| compound | system | method | remark | segregation energy from the film's middle (negative if favorable) [eV per N] |
|---|---|---|---|---|
| a free-standing (101) film of 6 cation layers cut from tetragonal (P42/nmc) ZrO2 | indexed on a 3.6 × 3.6 × 5.2 Å cell, bare, doped with 1 N for O and 1 F for O per 45 Å² cell, dopants in the outermost cation layer | r2SCAN on r2SCAN+rVV10 geometries | the same calculation in r2SCAN+rVV10 missed its lab check | -0.873 |
| a free-standing (101) film of 6 cation layers cut from anatase (I41/amd) TiO2 | 2×1 cell, bare, doped with 2 N for O and 1 O vacancy per 39 Å² cell, dopants in the outermost cation layer | LDA on r2SCAN+rVV10 geometries | the same calculation in r2SCAN+rVV10 missed its lab check | -0.130 |
| unsupported 6-cation-layer (100) slab cleaved from ferroelectric o-HfO$_2$ (Pca21) | polar axis c, 1×2 cell, bare, doped with 1 N for O and 1 F for O per 51 Å² cell, dopants in the second cation layer | LDA on r2SCAN+rVV10 geometries | the same calculation in r2SCAN+rVV10 missed its lab check; the doped film is only metastable; the doped film is only metastable with the dopants in the middle | -0.127 |